{"compound": "Na3SiO3(OH)·H2O", "space_group": "P21/c", "method": "hybrid DFT (HSE06)", "calculated band gap [eV]": 5.76}
{"compound": "Na2Nb4O11", "space_group": "R-3c", "method": "r²SCAN with spin–orbit coupling", "valence spin splitting [meV]": 0.00, "valence spin splitting coefficient α [eV Å]": 0.00, "conduction spin splitting [meV]": 0.00, "conduction spin splitting coefficient α [eV Å]": 0.00}
{"compound": "monoclinic AmAt2·2H2O", "space_group": "C2/c, No. 15", "method": "DFT (r2SCAN)", "magnetisation [T]": 0.50}
{"compound": "hexagonal Ti4HgCdN2", "space_group": "P-6m2, No. 187", "method": "DFT (r2SCAN)", "electrons per atom (filled shells, N 2p)": 4.2, "band centre from the Fermi level (filled shells, N 2p) [eV]": -5.63}
{"compound": "AgInSeS", "space_group": "I212121", "method": "r²SCAN+rVV10", "hole mass (along c) [m_e]": 0.44, "hole mass (along b) [m_e]": 0.95, "hole mass (along a) [m_e]": 0.98}
{"compound": "orthorhombic V13Rh3", "space_group": "Amm2, No. 38", "method": "DFT (r2SCAN)", "wavelength (dip in reflectance) [nm]": 450, "reflectance (dip in reflectance) [%]": 57}
{"compound": "tetragonal Sc5RuZn4", "space_group": "P4/mmm, No. 123", "method": "DFT (r2SCAN)", "remark": "metallic, and in good metals electrons carry most of the heat", "bulk over shear modulus": 1.68, "longitudinal sound speed [km/s]": 5.55, "transverse sound speed [km/s]": 3.19, "mean sound speed [km/s]": 3.55, "Debye temperature [K]": 403, "minimum lattice thermal conductivity [W/(m K)]": 0.96}
{"compound": "tetragonal LaAgTe2", "space_group": "P-421m, No. 113", "method": "r²SCAN with spin–orbit coupling", "valence spin splitting [meV]": 5, "valence spin splitting coefficient α [eV Å]": 0.14, "conduction spin splitting [meV]": 0.00, "conduction spin splitting coefficient α [eV Å]": 0.08}
{"compound": "tetragonal LaRh2Sn2", "space_group": "P4/nmm, No. 129", "method": "DFT (r2SCAN)", "volume [Å³ per atom]": 21.8}
{"compound": "orthorhombic SrCoN3", "space_group": "Cmcm, No. 63", "method": "DFT (r2SCAN)", "mean Bader charge (Sr) [e]": 1.55, "mean Bader charge (Co) [e]": 0.96, "mean Bader charge (N) [e]": -0.84}
{"compound": "Tl2InP2S7", "space_group": "C2/m", "method": "r²SCAN+rVV10", "energy above hull [meV/atom]": 0.0, "cohesive energy [eV/atom]": 3.51, "density [g/cm³]": 4.53, "formation energy with spin-orbit coupling [eV/atom]": -0.485}
{"compound": "BaP3", "space_group": "C2/m", "method": "DFT (r2SCAN)", "electron mass (along b) [m_e]": 0.20, "electron mass (at 5° from c) [m_e]": 0.27, "electron mass (at 5° from the normal to the bc plane) [m_e]": 0.43}